Computed values

When rhombohedral Li2MgSnCl6 (R3) is calculated with DFT (r2SCAN), the 5s-projected electron count per Sn site in the occupied bands is 2.0, the normalized first moment of the occupied Sn 5s projected density of states about the VBM is -4.32 eV, the 5p-projected electron count per Sn site in the occupied bands is 1.3, the 3p-projected electron count per Cl site in the occupied bands is 5.7 and the normalized first moment of the occupied Cl 3p projected density of states about the VBM is -2.48 eV.
When tetragonal CaMg30NbO32 (P4/mmm) is calculated with DFT (r2SCAN), the 4d-projected electron count per Nb site in the occupied bands is 3.9, the normalized first moment of the occupied Nb 4d projected density of states about the VBM is -2.38 eV, the 2p-projected electron count per O site in the occupied bands is 5.5 and the normalized first moment of the occupied O 2p projected density of states about the VBM is -6.11 eV.
We ran r²SCAN+rVV10 on trigonal RbCdSbI6 (P312) and found that its 5p-projected electron count per Sb site in the occupied bands is 2.4, its 5p-projected electron count per I site in the occupied bands is 5.4 and its normalized first moment of the occupied I 5p projected density of states about the VBM is -1.40 eV.
We ran r²SCAN+U on orthorhombic Er2Cu2O5 (Pna21) and found that its 5d-projected electron count per Er site in the occupied bands is 1.2, its normalized first moment of the occupied Er 5d projected density of states about the VBM is -3.22 eV, its 3d-projected electron count per Cu site in the occupied bands is 9.2, its normalized first moment of the occupied Cu 3d projected density of states about the VBM is -3.47 eV, its 2p-projected electron count per O site in the occupied bands is 5.0 and its normalized first moment of the occupied O 2p projected density of states about the VBM is -2.58 eV.
We ran DFT (r2SCAN) on La5RhAu2 (Pbam) and found that its 5d-projected electron count per La site in the occupied bands is 2.2, its occupied La 5d band centre relative to EF is -1.71 eV, its 4f-projected electron count per La site in the occupied bands is 0.2, its occupied La 4f band centre relative to EF is -1.83 eV, its 4d-projected electron count per Rh site in the occupied bands is 8.3 and its occupied Rh 4d band centre relative to EF is -3.08 eV.
We ran DFT (r2SCAN) on Mg2PtCu3 (R-3m) and found that its 5d-projected electron count per Pt site in the occupied bands is 9.3, its occupied Pt 5d band centre relative to EF is -3.60 eV, its 3d-projected electron count per Cu site in the occupied bands is 9.8 and its occupied Cu 3d band centre relative to EF is -3.00 eV.
When orthorhombic CaIrZnSn (Cmc21) is calculated with DFT (r2SCAN), the 5d-projected electron count per Ir site in the occupied bands is 8.5, the occupied Ir 5d band centre relative to EF is -2.36 eV, the 3d-projected electron count per Zn site in the occupied bands is 10, the occupied Zn 3d band centre relative to EF is -7.19 eV, the 5s-projected electron count per Sn site in the occupied bands is 1.6 and the occupied Sn 5s band centre relative to EF is -7.80 eV.
When BaMg9Al3 (C2/m) is calculated with DFT (r2SCAN), the 5p-projected electron count per Ba site in the occupied bands is 6.0, the occupied Ba 5p band centre relative to EF is -13.63 eV, the 3p-projected electron count per Al site in the occupied bands is 3.4 and the occupied Al 3p band centre relative to EF is -2.58 eV.
When tetragonal LiCa2C3H (P4/mbm) is calculated with DFT (r2SCAN), the 2p-projected electron count per C site in the occupied bands is 3.6, the normalized first moment of the occupied C 2p projected density of states about the VBM is -4.31 eV, the 1s-projected electron count per H site in the occupied bands is 1.6 and the normalized first moment of the occupied H 1s projected density of states about the VBM is -4.32 eV.
We ran DFT (r2SCAN) on LaIn2Pb (P4/mmm) and found that its 5p-projected electron count per In site in the occupied bands is 1.8, its occupied In 5p band centre relative to EF is -2.51 eV, its 6s-projected electron count per Pb site in the occupied bands is 1.5, its occupied Pb 6s band centre relative to EF is -8.52 eV, its 6p-projected electron count per Pb site in the occupied bands is 2.3 and its occupied Pb 6p band centre relative to EF is -2.43 eV.
When SrCoNbO5 (C2/c) is calculated with r²SCAN+U, the 3d-projected electron count per Co site in the occupied bands is 6.8, the normalized first moment of the occupied Co 3d projected density of states about the VBM is -4.45 eV, the 4d-projected electron count per Nb site in the occupied bands is 2.5, the normalized first moment of the occupied Nb 4d projected density of states about the VBM is -3.89 eV, the 2p-projected electron count per O site in the occupied bands is 5.0 and the normalized first moment of the occupied O 2p projected density of states about the VBM is -2.45 eV.
We ran DFT (r2SCAN) on trigonal Rb3CaPb2F9 (P-3m1) and found that its 2p-projected electron count per F site in the occupied bands is 5.7 and its normalized first moment of the occupied F 2p projected density of states about the VBM is -3.35 eV.
When orthorhombic BiIn2TeO8 (Cmmm) is calculated with DFT (r2SCAN), the 5p-projected electron count per In site in the occupied bands is 0.7, the occupied In 5p band centre relative to EF is -4.53 eV, the 5s-projected electron count per Te site in the occupied bands is 0.7, the occupied Te 5s band centre relative to EF is -10.76 eV, the 5p-projected electron count per Te site in the occupied bands is 1.2 and the occupied Te 5p band centre relative to EF is -6.62 eV.
We ran DFT (r2SCAN) on orthorhombic ZrNb2Mo2 (Cmcm) and found that its 4d-projected electron count per Zr site in the occupied bands is 3.0, its occupied Zr 4d band centre relative to EF is -1.71 eV, its 4d-projected electron count per Nb site in the occupied bands is 4.2, its occupied Nb 4d band centre relative to EF is -1.85 eV, its 4d-projected electron count per Mo site in the occupied bands is 5.3 and its occupied Mo 4d band centre relative to EF is -1.76 eV.
We ran DFT (r2SCAN) on orthorhombic TiIrGe (Ima2) and found that its 3d-projected electron count per Ti site in the occupied bands is 2.9, its occupied Ti 3d band centre relative to EF is -2.44 eV, its 5d-projected electron count per Ir site in the occupied bands is 8.0, its occupied Ir 5d band centre relative to EF is -3.73 eV, its 4s-projected electron count per Ge site in the occupied bands is 1.4 and its occupied Ge 4s band centre relative to EF is -10.26 eV.
When Sn3Sb (P4/mmm) is calculated with r²SCAN+rVV10, the 5p-projected electron count per Sb site in the occupied bands is 3.3 and the occupied Sb 5p band centre relative to EF is -2.89 eV.
When monoclinic Tl2In2Se3 (C2/m) is calculated with r²SCAN+rVV10, the 6s-projected electron count per Tl site in the occupied bands is 1.9, the occupied Tl 6s band centre relative to EF is -5.61 eV, the 6p-projected electron count per Tl site in the occupied bands is 0.9, the 5s-projected electron count per In site in the occupied bands is 1.1, the occupied In 5s band centre relative to EF is -6.35 eV and the 5p-projected electron count per In site in the occupied bands is 1.7.
When triclinic C13H10N2O2 (P-1) is calculated with r²SCAN+rVV10, the 2p-projected electron count per N site in the occupied bands is 3.5 and the normalized first moment of the occupied N 2p projected density of states about the VBM is -3.31 eV.
We ran DFT (r2SCAN) on monoclinic BaCrSeO6 (C2) and found that its 5p-projected electron count per Ba site in the occupied bands is 5.9, its normalized first moment of the occupied Ba 5p projected density of states about the VBM is -11.00 eV, its 3d-projected electron count per Cr site in the occupied bands is 3.9, its normalized first moment of the occupied Cr 3d projected density of states about the VBM is -2.88 eV, its 4p-projected electron count per Se site in the occupied bands is 1.4 and its normalized first moment of the occupied Se 4p projected density of states about the VBM is -7.00 eV.
When tetragonal LaGa2Al2 (I4/mmm) is calculated with DFT (r2SCAN), the 5d-projected electron count per La site in the occupied bands is 2.2, the occupied La 5d band centre relative to EF is -2.47 eV, the 4f-projected electron count per La site in the occupied bands is 0.2, the occupied La 4f band centre relative to EF is -1.40 eV, the 4s-projected electron count per Ga site in the occupied bands is 1.0 and the occupied Ga 4s band centre relative to EF is -7.02 eV.
We ran r²SCAN+rVV10 on C6H10MnN8O (P-1) and found that its 3d-projected electron count per Mn site in the occupied bands is 5.2, its normalized first moment of the occupied Mn 3d projected density of states about the VBM is -2.11 eV, its 2p-projected electron count per C site in the occupied bands is 2.7, its normalized first moment of the occupied C 2p projected density of states about the VBM is -6.34 eV, its 2p-projected electron count per O site in the occupied bands is 5.1 and its normalized first moment of the occupied O 2p projected density of states about the VBM is -5.75 eV.
We ran DFT (r2SCAN) on tetragonal Mg3Ag12Al (P4/mmm) and found that its 4d-projected electron count per Ag site in the occupied bands is 9.9, its occupied Ag 4d band centre relative to EF is -5.16 eV, its 3p-projected electron count per Al site in the occupied bands is 2.7 and its occupied Al 3p band centre relative to EF is -3.40 eV.
We ran DFT (r2SCAN) on VZn (Cmme) and found that its 3d-projected electron count per V site in the occupied bands is 4.1, its occupied V 3d band centre relative to EF is -1.58 eV, its 3d-projected electron count per Zn site in the occupied bands is 10 and its occupied Zn 3d band centre relative to EF is -7.81 eV.
We ran r²SCAN+U on tetragonal La2MoO5 (I4/m) and found that its 2p-projected electron count per O site in the occupied bands is 4.8 and its normalized first moment of the occupied O 2p projected density of states about the VBM is -3.14 eV.
When triclinic KMnTiS3 (P-1) is calculated with DFT (r2SCAN), the 3p-projected electron count per S site in the occupied bands is 4.9 and the normalized first moment of the occupied S 3p projected density of states about the VBM is -3.60 eV.
When orthorhombic C12H8Cl2CoN4 (Fdd2) is calculated with r²SCAN+rVV10, the 1s-projected electron count per H site in the occupied bands is 0.6, the normalized first moment of the occupied H 1s projected density of states about the VBM is -6.63 eV, the 3p-projected electron count per Cl site in the occupied bands is 5.6 and the normalized first moment of the occupied Cl 3p projected density of states about the VBM is -2.50 eV.
We ran r²SCAN+rVV10 on monoclinic In7Sn2Bi3 (P2/m) and found that its 5s-projected electron count per In site in the occupied bands is 1.4, its occupied In 5s band centre relative to EF is -4.59 eV, its 5p-projected electron count per In site in the occupied bands is 1.7, its occupied In 5p band centre relative to EF is -3.74 eV, its 5s-projected electron count per Sn site in the occupied bands is 1.6 and its occupied Sn 5s band centre relative to EF is -6.68 eV.
When Ba2Au4Ge3Bi (P-4m2) is calculated with DFT (r2SCAN), the 5p-projected electron count per Ba site in the occupied bands is 6.0, the occupied Ba 5p band centre relative to EF is -13.56 eV, the 5d-projected electron count per Au site in the occupied bands is 9.7, the occupied Au 5d band centre relative to EF is -4.76 eV, the 4s-projected electron count per Ge site in the occupied bands is 1.7 and the occupied Ge 4s band centre relative to EF is -8.27 eV.
When orthorhombic Tl2SnTe3 (Pnma) is calculated with r²SCAN+rVV10, the 5s-projected electron count per Te site in the occupied bands is 1.8, the normalized first moment of the occupied Te 5s projected density of states about the VBM is -10.77 eV, the 5p-projected electron count per Te site in the occupied bands is 4.3 and the normalized first moment of the occupied Te 5p projected density of states about the VBM is -2.17 eV.
When hexagonal Y3Pd2AgIn3 (P-62m) is calculated with DFT (r2SCAN), the 4d-projected electron count per Y site in the occupied bands is 2.0, the occupied Y 4d band centre relative to EF is -2.17 eV, the 4d-projected electron count per Pd site in the occupied bands is 9.3, the occupied Pd 4d band centre relative to EF is -3.28 eV, the 4d-projected electron count per Ag site in the occupied bands is 9.7 and the occupied Ag 4d band centre relative to EF is -5.49 eV.
When rhombohedral LaY3Rh4 (R-3m) is calculated with DFT (r2SCAN), the 5d-projected electron count per La site in the occupied bands is 2.2, the occupied La 5d band centre relative to EF is -2.63 eV, the 4f-projected electron count per La site in the occupied bands is 0.2, the occupied La 4f band centre relative to EF is -2.04 eV, the 4d-projected electron count per Y site in the occupied bands is 1.9 and the occupied Y 4d band centre relative to EF is -2.46 eV.
When triclinic Fe3Cr2Sn(PO4)6 (P1) is calculated with r²SCAN+U, the 3d-projected electron count per Fe site in the occupied bands is 5.6, the occupied Fe 3d band centre relative to EF is -7.90 eV, the 3d-projected electron count per Cr site in the occupied bands is 4.1, the occupied Cr 3d band centre relative to EF is -3.43 eV, the 5s-projected electron count per Sn site in the occupied bands is 0.6 and the occupied Sn 5s band centre relative to EF is -10.90 eV.